{"formula": "TaWN2", "sg": "Amm2", "xc": "MACE-MPA-0 (machine-learned potential)", "ΔE_f [eV/atom]": -0.7}